crystal & symmetry & case & theory & remark & surface energy σ [J/m²] \\
\hline
BaTiBi3 & P63/mmc & (10-10) surface, 6.5 Å film & PET-OMAD-S (machine-learned potential) & - & 0.23 \\
Ca$_4$S$_3$ (10$\bar{1}$1) & R$\bar{3}$m & thickness t = 10.2 Å & HSEsol & doubtful: it includes the strain energy of another functional's geometry & 1.07 \\
C$_2$GaGeSc$_4$ (11$\bar{2}$0) & P$\bar{6}$m2 & thickness t = 6.5 Å & MACE-MPA-0 (machine-learned potential) & - & 1.18 \\
Pd$_3$Ti (100) & I4/mmm & thickness t = 5.8 Å & PBEsol & - & 2.21 \\